Simulation summary

Sr3Al3TaSi2O14 (space group P321), at 600 K
functional: r2SCAN
median MFP of heat-carrying phonons: 5.4 nm
median vg of heat-carrying phonons: 2.7 km/s
median lifetime of heat-carrying phonons: 2.2 ps